DFT results

Crystal & Space group & System & Method & Remark & Result \\
\hline
iridium monosilicide (IrSi) & No. 62 & free-standing (100) nanofilm (thickness 0.55 nm), 6 atomic layers, both faces Si-terminated and cut 1.00 Å above the next Ir layer & r2SCAN & - & electronic density of states at the Fermi energy, N(EF) 0.550 states/(eV atom) \\
iridium (Ir) & No. 225 & randomly located boron interstitial defects (B_i), 2.9 per 100 lattice sites & PBEsol & - & electronic density of states at the Fermi energy, N(EF) 0.89 states/(eV atom) \\
RhAl & Pm-3m & free-standing 0.95 nm diameter [100] nanowire, 16 atoms per repeat, as Al8Rh8 & PBEsol on rescaled r2SCAN geometries & - & electronic density of states at the Fermi energy, N(EF) 0.392 states/(eV atom) \\
rhodium (Rh) & No. 225 & free-standing (111) nanofilm (thickness 1.76 nm), 8 atomic layers, with 8 N atoms/nm² adsorbed in an ordered layer on the top face & r2SCAN & magnetic here, unlike the bulk, perhaps spuriously; functionals differ widely on its moments; the adsorbed layer is unstable against desorbing as molecules & electronic density of states D(EF) per atom of the conducting material 1.31 states/(eV atom) \\
ScSi & Cmcm & randomly placed Sc vacancies, 6.2 per 100 lattice sites, or 12% of the Sc sites & LDA on PBEsol geometries & - & electronic density of states at the Fermi energy, N(EF) 0.54 states/(eV atom) \\
CuAl2 & I4/mcm & free-standing 1.72 nm diameter [001] nanowire, 78 atoms per repeat, as Al52Cu26 & r2SCAN & - & electronic density of states at the Fermi energy, N(EF) 0.407 states/(eV atom) \\
titanium nitride (TiN) & No. 225 & free-standing (110) nanofilm (thickness 1.2 nm), 8 atomic layers & PBEsol on rescaled r2SCAN geometries & - & electronic density of states at the Fermi energy, N(EF) 0.461 states/(eV atom) \\
ruthenium aluminide (RuAl) & No. 221 & free-standing (100) nanofilm (thickness 1.04 nm), 7 atomic layers, both faces Al-terminated, with 5.6 Cl atoms/nm² adsorbed in an ordered layer on the top face & RPBE on rescaled r2SCAN geometries & - & electronic density of states D(EF) per atom of the conducting material 0.683 states/(eV atom) \\
molybdenum phosphide (MoP) & No. 187 & free-standing (0001) nanofilm (thickness 1.11 nm), 7 atomic layers, both faces Mo-terminated, with 5.5 O atoms/nm² adsorbed in an ordered layer on the top face & PBEsol on rescaled r2SCAN geometries & - & electronic density of states D(EF) per atom of the conducting material 0.807 states/(eV atom) \\
molybdenum disilicide (MoSi₂) & No. 139 & randomly distributed Mo vacancies, 12.2 per 100 lattice sites, or 37% of the Mo sites & LDA on PBEsol geometries & many defects may have changed form on relaxing & electronic density of states at the Fermi energy, N(EF) 0.24 states/(eV atom) \\
tantalum nitride (TaN) & No. 187 & free-standing wire, 0.44 nm across and running along [0001],, 4 atoms per repeat, as Ta2N2 & PBEsol on rescaled r2SCAN geometries & - & electronic density of states at the Fermi energy, N(EF) 0.735 states/(eV atom) \\
NiSi & Pnma & free-standing 0.47 nm diameter [001] nanowire, 8 atoms per repeat, as Ni4Si4 & PBEsol on rescaled r2SCAN geometries & - & electronic density of states at the Fermi energy, N(EF) 0.624 states/(eV atom) \\
molybdenum (Mo) & No. 229 & free-standing wire, 0.6 nm across and running along [111],, 5 atoms per repeat & PBEsol on rescaled r2SCAN geometries & - & electronic density of states at the Fermi energy, N(EF) 0.940 states/(eV atom) \\
amorphous Ti₅₄B₃₆N₁₀ (a-Ti₅₄B₃₆N₁₀) & - & melt-quenched & r2SCAN on PBEsol geometries & some light atoms bonded to each other; a learned potential made the glass & D(EF) 0.55 states/(eV atom) \\
cobalt disilicide (CoSi₂) & No. 225 & randomly located carbon interstitial defects (C_i), 2.9 per 100 lattice sites, begun on the site that a DFT search chose & r2SCAN on PBEsol geometries & the interstitials may not be on their most stable site & electronic density of states at the Fermi energy, N(EF) 0.28 states/(eV atom) \\
ditantalum nitride (Ta₂N) & No. 164 & randomly distributed Ta vacancies, 3.0 per 100 lattice sites, or 5% of the Ta sites & r2SCAN on PBEsol geometries & - & electronic density of states at the Fermi energy, N(EF) 0.38 states/(eV atom) \\
TaSi2 & P6222 & randomly placed Si atoms on Ta sites, 5.8 per 100 lattice sites, or 17% of the Ta sites & LDA on PBEsol geometries & many defects may have changed form on relaxing & electronic density of states at the Fermi energy, N(EF) 0.31 states/(eV atom) \\
tantalum (Ta) & No. 229 & free-standing wire, 1.32 nm across and running along [100],, 25 atoms per repeat & RPBE on rescaled r2SCAN geometries & functionals differ widely on its moments & electronic density of states at the Fermi energy, N(EF) 1.48 states/(eV atom) \\
amorphous Ir80Al20 & - & melt-quenched & r2SCAN on PBEsol geometries & a learned potential made the glass & D(EF) 0.83 states/(eV atom) \\
Au & Fm-3m & free-standing 1.75 nm thick (110) film, 12 atomic layers & r2SCAN & - & electronic density of states at the Fermi energy, N(EF) 0.301 states/(eV atom) \\
tungsten (W) & No. 229 & free-standing (110) nanofilm (thickness 0.67 nm), 3 atomic layers, with 7 N atoms/nm² adsorbed in an ordered layer on the top face & PBEsol on rescaled r2SCAN geometries & - & electronic density of states D(EF) per atom of the conducting material 0.654 states/(eV atom) \\
Al & Fm-3m & free-standing 2.1 nm diameter [111] nanowire, 151 atoms per repeat & RPBE on rescaled r2SCAN geometries & - & electronic density of states at the Fermi energy, N(EF) 0.502 states/(eV atom) \\
copper (Cu) & No. 225 & random substitution of copper by silicon, 12.0 per 100 lattice sites & LDA on PBEsol geometries & - & electronic density of states at the Fermi energy, N(EF) 0.30 states/(eV atom) \\
Al₂Lu & No. 227 & randomly distributed Lu vacancies, 5.9 per 100 lattice sites, or 18% of the Lu sites & PBEsol & - & electronic density of states at the Fermi energy, N(EF) 0.50 states/(eV atom) \\
PtSi & Pnma & antisite disorder, long-range order parameter 0.50, where 1 is ordered and 0 random & r2SCAN on PBEsol geometries & the perfect host distorts too; the lattice partly rebuilt itself on relaxing; a cell changed shape, which a film might not allow; not fully relaxed & electronic density of states at the Fermi energy, N(EF) 0.28 states/(eV atom); total energy per atom referenced to the perfect lattice 0.241 eV atom⁻¹ \\
titanium disilicide (TiSi₂) & No. 70 & free-standing (001) nanofilm (thickness 0.64 nm), with a the shortest axis and c the longest, 3 atomic layers & RPBE on rescaled r2SCAN geometries & - & electronic density of states at the Fermi energy, N(EF) 0.773 states/(eV atom) \\
PtAl & No. 198 & free-standing wire, 0.95 nm across and running along [100],, 24 atoms per repeat, as Al12Pt12 & RPBE on rescaled r2SCAN geometries & - & electronic density of states at the Fermi energy, N(EF) 0.511 states/(eV atom) \\
amorphous Co₆₅Al₃₅ (a-Co₆₅Al₃₅) & - & melt-quenched, begun with parallel moments & PBEsol & one sample is partly crystalline; a learned potential made the glass & D(EF) 1.1 states/(eV atom) \\
osmium (Os) & No. 194 & free-standing wire, 1.53 nm across and running along [2-1-10],, 36 atoms per repeat & PBEsol + non-self-consistent spin-orbit coupling on rescaled r2SCAN geometries & - & electronic density of states at the Fermi energy, N(EF) 1.00 states/(eV atom) \\
titanium monosilicide (TiSi) & No. 62 & free-standing wire, 0.59 nm across and running along [100],, 12 atoms per repeat, as Ti6Si6 & PBEsol on rescaled r2SCAN geometries & partly reconstructed from the ideal cut & smearing-broadened DOS(EF) for an in-gap Fermi level 0.487 states/(eV atom) \\
amorphous Ru₈₀Si₂₀ (a-Ru₈₀Si₂₀) & - & melt-quenched & r2SCAN on PBEsol geometries & a learned potential made the glass & D(EF) 0.84 states/(eV atom) \\
NiSi2 & Fm-3m & free-standing 0.47 nm diameter [110] nanowire, 5 atoms per repeat, as Ni2Si3 & r2SCAN & magnetic here, unlike the bulk, perhaps spuriously; its moments gain little, and may vanish with more k-points & electronic density of states at the Fermi energy, N(EF) 0.542 states/(eV atom) \\